DFT results

At the r2SCAN-D4/SMD//B3LYP-D4 with 12 explicit outer waters level, [TiF5(OH)]2- + HF = [TiF6]2- + H2O (aqueous) (remark: not checked against measurements, and ωB97M-V/SMD's mean absolute error on binding constants is 1.8 log units) shows a decadic logarithm of K_eq at 25 °C of 4.9.
According to DLPNO-CCSD(T)/CBS//B3LYP-D4 plus ωB97M-V/SMD solvation with no outer waters, the aqueous equilibrium [WO3(OH)]⁻ + C3H4O4 ⇌ [WO2(C3H2O4)(OH)(H2O)]⁻ (ligand, in any protonation state: malonate) (remark: not checked against measurements, and ωB97M-V/SMD's mean absolute error on binding constants is 8.1 log units) has a decadic logarithm of K_eq at 25 °C of 3.2.
At the ωB97M-V/C-PCM//B3LYP-D4 with no outer waters level, the reaction [TiO(HPO4)(H2O)4] + H3PO4 ⇌ [TiO(H2PO4)2(H2O)3] + H2O in aqueous solution (ligand, in any protonation state: phosphate) (remark: not checked against measurements, and ωB97M-V/SMD's mean absolute error on binding constants is 8.1 log units) shows a decadic logarithm of K_eq at 25 °C of 12.3.
According to ωB97M-V/SMD//B3LYP-D4 with 12 explicit outer waters, [Sb(OH)4]⁻ + H3PO4 = [Sb(HPO4)(OH)2(H2O)]⁻ + H2O (aqueous) (ligand, in any protonation state: phosphate) (remark: not checked against measurements, and ωB97M-V/SMD's mean absolute error on binding constants is 1.8 log units) has a decadic logarithm of K_eq at 25 °C of 11.7 and a standard Gibbs free energy of reaction at 25 °C of -66.8 kJ/mol.
At the ωB97M-V/SMD//B3LYP-D4 with 12 explicit outer waters plus a DLPNO-CCSD(T) correction found without them level, the aqueous equilibrium [MoO4]²⁻ + C4H6O5 ⇌ [MoO2(C4H3O5)(OH)]²⁻ + H2O (ligand, in any protonation state: L-malate) (remark: not checked against measurements, and ωB97M-V/SMD's mean absolute error on binding constants is 1.8 log units) shows a decadic logarithm of K_eq at 25 °C of 7.4.
According to PBE0-D3(BJ)/SMD//B3LYP-D4 with no outer waters, the reaction [Sb(OH)3] + C6H6O2 ⇌ [Sb(C6H4O2)(OH)(H2O)] + H2O in aqueous solution (ligand, in any protonation state: catecholate) (remark: not checked against measurements, and ωB97M-V/SMD's mean absolute error on binding constants is 8.1 log units) has a decadic logarithm of K_eq at 25 °C of 1.4.
At the r2SCAN-D4/SMD//B3LYP-D4 with 12 explicit outer waters level, the aqueous equilibrium [CrO3F]⁻ + HF ⇌ [CrO2F2(OH)]⁻ (remark: not checked against measurements, and ωB97M-V/SMD's mean absolute error on binding constants is 1.8 log units) shows a decadic logarithm of K_eq at 25 °C of -11.8.
At the ωB97M-V/SMD//B3LYP-D4 with 12 explicit outer waters plus a DLPNO-CCSD(T) correction found without them level, the aqueous ligand substitution [Hf(OH)4(H2O)2] + H⁺ + Cl⁻ → [HfCl(OH)3(H2O)2] + H2O (remark: not checked against measurements, and ωB97M-V/SMD's mean absolute error on binding constants is 1.8 log units) shows a decadic logarithm of K_eq at 25 °C of 4.5.
According to ωB97M-V/SMD//B3LYP-D4 with no outer waters, the reaction [WO2(OH)2(H2O)2] + C2H4O2 ⇌ [WO2(C2H4O2)(OH)2(H2O)] + H2O in aqueous solution (ligand, in any protonation state: acetate) (remark: not checked against measurements, and ωB97M-V/SMD's mean absolute error on binding constants is 8.1 log units) has a decadic logarithm of K_eq at 25 °C of -0.1 and a standard Gibbs free energy of reaction at 25 °C of 0.4 kJ/mol.
At the ωB97M-V/SMD//B3LYP-D4 with 12 explicit outer waters level, [TaO(OH)4(H2O)]⁻ + HF = [TaF(OH)5]⁻ + H2O (aqueous) (remark: not checked against measurements, and ωB97M-V/SMD's mean absolute error on binding constants is 1.8 log units) shows a decadic logarithm of K_eq at 25 °C of 7.1 and a standard Gibbs free energy of reaction at 25 °C of -40.3 kJ/mol.
At the ωB97M-V/C-PCM//B3LYP-D4 with no outer waters level, [WF6(OH)]⁻ + HF = [WF7]⁻ + H2O (aqueous) (remark: not checked against measurements, and ωB97M-V/SMD's mean absolute error on binding constants is 8.1 log units) shows a decadic logarithm of K_eq at 25 °C of 1.6.
At the LC-ωPBE-D3(BJ)/SMD//B3LYP-D4 with no outer waters level, the reaction [As(OH)3] + C2H4O2 ⇌ [As(C2H3O2)(OH)2] + H2O in aqueous solution (ligand, in any protonation state: acetate) (remark: not checked against measurements, and ωB97M-V/SMD's mean absolute error on binding constants is 8.1 log units) shows a decadic logarithm of K_eq at 25 °C of -3.0.
According to ωB97M-V/SMD//B3LYP-D4 with 12 explicit outer waters, the ligand exchange reaction [Ti(H3SiO4)(OH)(H2O)4]²⁺ + H4SiO4 → [Ti(H3SiO4)2(H2O)4]²⁺ + H2O in water (ligand, in any protonation state: silicate) (remark: not checked against measurements, and ωB97M-V/SMD's mean absolute error on binding constants is 1.8 log units) has a decadic logarithm of K_eq at 25 °C of -2.0 and a standard Gibbs free energy of reaction at 25 °C of 11.3 kJ/mol.
At the ωB97M-V/SMD//B3LYP-D4 with 12 explicit outer waters plus a DLPNO-CCSD(T) correction found without them level, the aqueous equilibrium [WO2(O2)(OH)]⁻ + H2O2 ⇌ [WO(O2)2(OH)(H2O)]⁻ (ligand, in any protonation state: peroxide) (remark: not checked against measurements, and ωB97M-V/SMD's mean absolute error on binding constants is 1.8 log units) shows a decadic logarithm of K_eq at 25 °C of 9.4.
At the DLPNO-CCSD(T)/CBS//B3LYP-D4 plus ωB97M-V/SMD solvation with no outer waters level, the aqueous equilibrium [SiO2(OH)2]²⁻ + C2H4O3 ⇌ [SiO(C2H2O3)(OH)2]²⁻ + H2O (ligand, in any protonation state: glycolate) (remark: not checked against measurements, and ωB97M-V/SMD's mean absolute error on binding constants is 8.1 log units) shows a decadic logarithm of K_eq at 25 °C of 15.1.
According to ωB97M-V/C-PCM//B3LYP-D4 with no outer waters, the aqueous equilibrium [Sn(OH)4(H2O)2] + C6H6O2 ⇌ [Sn(C6H4O2)(OH)2(H2O)2] + 2 H2O (ligand, in any protonation state: catecholate) (remark: not checked against measurements, and ωB97M-V/SMD's mean absolute error on binding constants is 8.1 log units) has a decadic logarithm of K_eq at 25 °C of 4.5.
According to DLPNO-CCSD(T)/CBS//B3LYP-D4 plus ωB97M-V/SMD solvation with no outer waters, [HfF2(OH)4]2- + HF = [HfF3(OH)3]2- + H2O (aqueous) (remark: not checked against measurements, and ωB97M-V/SMD's mean absolute error on binding constants is 8.1 log units) has a decadic logarithm of K_eq at 25 °C of 12.1.
At the ωB97M-V/SMD//B3LYP-D4 with no outer waters level, the aqueous-phase addition reaction [MoO3F(OH)]²⁻ + HF → [MoO3F2(H2O)]²⁻ (remark: not checked against measurements, and ωB97M-V/SMD's mean absolute error on binding constants is 8.1 log units) shows a decadic logarithm of K_eq at 25 °C of 5.0 and a standard Gibbs free energy of reaction at 25 °C of -28.5 kJ/mol.
At the PBE0-D3(BJ)/SMD//B3LYP-D4 with no outer waters level, [TaO(OH)4(H2O)]⁻ + H2O2 = [Ta(O2)(OH)4(H2O)]⁻ + H2O (aqueous) (ligand, in any protonation state: peroxide) (remark: not checked against measurements, and ωB97M-V/SMD's mean absolute error on binding constants is 8.1 log units) shows a decadic logarithm of K_eq at 25 °C of 5.3.
According to ωB97M-V/SMD//B3LYP-D4 with 12 explicit outer waters plus a DLPNO-CCSD(T) correction found without them, [Ti(OH)4(H2O)2](aq) + C4H7NO4 ⇌ [Ti(C4H6NO4)(OH)3(H2O)](aq) + 2 H2O (ligand, in any protonation state: L-aspartate) (remark: not checked against measurements, and ωB97M-V/SMD's mean absolute error on binding constants is 1.8 log units) has a decadic logarithm of K_eq at 25 °C of 7.6.
According to ωB97M-V/SMD//B3LYP-D4 with 12 explicit outer waters plus a DLPNO-CCSD(T) correction found without them, the formation of [TiO(C3H2O4)(OH)2]²⁻ and 2 H2O from [TiO(OH)4]²⁻ and C3H4O4 in aqueous solution (ligand, in any protonation state: malonate) (remark: not checked against measurements, and ωB97M-V/SMD's mean absolute error on binding constants is 1.8 log units) has a decadic logarithm of K_eq at 25 °C of 15.4.
At the r2SCAN-D4/SMD//B3LYP-D4 with no outer waters level, [MoO3(OH)]⁻ + C2H5NO2 = [MoO3(C2H4NO2)]⁻ + H2O (aqueous) (ligand, in any protonation state: acetohydroxamate) (remark: not checked against measurements, and ωB97M-V/SMD's mean absolute error on binding constants is 8.1 log units) shows a decadic logarithm of K_eq at 25 °C of 3.1.
According to PBE0-D3(BJ)/SMD//B3LYP-D4 with 12 explicit outer waters, the reaction [Ti(OH)4(H2O)2] + CH4N2O ⇌ [TiO(CH4N2O)(OH)2(H2O)2] + H2O in aqueous solution (ligand, in any protonation state: urea) (remark: not checked against measurements, and ωB97M-V/SMD's mean absolute error on binding constants is 1.8 log units) has a decadic logarithm of K_eq at 25 °C of 3.0.
According to PBE0-D3(BJ)/SMD//B3LYP-D4 with 12 explicit outer waters, [TaO(OH)3(H2O)2](aq) + C3H6O3 ⇌ [Ta(C3H4O3)(OH)3(H2O)](aq) + 2 H2O (ligand, in any protonation state: L-lactate) (remark: not checked against measurements, and ωB97M-V/SMD's mean absolute error on binding constants is 1.8 log units) has a decadic logarithm of K_eq at 25 °C of 9.6.
According to r2SCAN-D4/SMD//B3LYP-D4 with no outer waters, the aqueous equilibrium [NbO(OH)4(H2O)]⁻ + C4H6O6 ⇌ [NbO(C4H4O6)(OH)2]⁻ + 3 H2O (ligand, in any protonation state: L-tartrate) (remark: not checked against measurements, and ωB97M-V/SMD's mean absolute error on binding constants is 8.1 log units) has a decadic logarithm of K_eq at 25 °C of 13.0.
According to r2SCAN-D4/SMD//B3LYP-D4 with 12 explicit outer waters, the aqueous equilibrium [Ti(OH)4(H2O)2] + NH2OH ⇌ [Ti(NH2O)(OH)3(H2O)] + 2 H2O (ligand, in any protonation state: hydroxylamine) (remark: not checked against measurements, and ωB97M-V/SMD's mean absolute error on binding constants is 1.8 log units) has a decadic logarithm of K_eq at 25 °C of 6.1.
At the ωB97M-V/SMD//B3LYP-D4 with 12 explicit outer waters level, the aqueous equilibrium [TaO(OH)3(H2O)2] + H3P2O7⁻ + H⁺ ⇌ [Ta(H2P2O7)(OH)3(H2O)] + 2 H2O (ligand, in any protonation state: pyrophosphate) (remark: not checked against measurements, and ωB97M-V/SMD's mean absolute error on binding constants is 1.8 log units; a species often fell apart among outer waters) shows a decadic logarithm of K_eq at 25 °C of 6.0 and a standard Gibbs free energy of reaction at 25 °C of -34.0 kJ/mol.
At the ωB97M-V/SMD//B3LYP-D4 with 12 explicit outer waters level, [Ti(H3SiO4)(OH)3(H2O)2](aq) + H4SiO4 ⇌ [TiO(H3SiO4)2(H2O)2](aq) + 2 H2O (ligand, in any protonation state: silicate) (remark: not checked against measurements, and ωB97M-V/SMD's mean absolute error on binding constants is 1.8 log units) shows a decadic logarithm of K_eq at 25 °C of 5.3 and a standard Gibbs free energy of reaction at 25 °C of -30.2 kJ/mol.
At the PBE0-D3(BJ)/SMD//B3LYP-D4 with 12 explicit outer waters level, [SiO2(OH)2]2- + C2H4O2 = [SiO2(C2H3O2)(OH)]2- + H2O (aqueous) (ligand, in any protonation state: acetate) (remark: not checked against measurements, and ωB97M-V/SMD's mean absolute error on binding constants is 1.8 log units) shows a decadic logarithm of K_eq at 25 °C of -1.0.
According to PBE0-D3(BJ)/SMD//B3LYP-D4 with no outer waters and a literature proton hydration energy, the aqueous equilibrium [TeO(OH)2(H2O)] + Cl⁻ + H2O + H⁺ ⇌ [TeCl(OH)3(H2O)2] (remark: not checked against measurements, and ωB97M-V/SMD's mean absolute error on binding constants is 8.1 log units) has a decadic logarithm of K_eq at 25 °C of 9.5.
At the r2SCAN-D4/SMD//B3LYP-D4 with no outer waters level, the reaction [VO2(H2O)4]⁺ + HF ⇌ [VOF(OH)(H2O)3]⁺ + H2O in aqueous solution (remark: not checked against measurements, and ωB97M-V/SMD's mean absolute error on binding constants is 8.1 log units) shows a decadic logarithm of K_eq at 25 °C of 6.7.
At the ωB97M-V/C-PCM//B3LYP-D4 with no outer waters level, [Ti(OH)4(H2O)2](aq) + NH3 ⇌ [Ti(NH3)(OH)4](aq) + 2 H2O (remark: not checked against measurements, and ωB97M-V/SMD's mean absolute error on binding constants is 8.1 log units) shows a decadic logarithm of K_eq at 25 °C of 4.7.